DFT results

Q: What does SCAN give for a neutral C interstitial in hcp yttrium (36-site supercell)?
A: The near-Fermi-level density of states (DOS, window half-width ≈ 0.4 eV) is 1.528 states/eV per atom.

Q: What does PW91 give for an O dopant on a N site (next to 3 Hf and 3 Zr) in trigonal HfZrTiN3 [P3m1] (1/12 substitution)?
A: The near-Fermi-level density of states (DOS, window half-width ≈ 0.4 eV) is 0.361 states/eV per atom.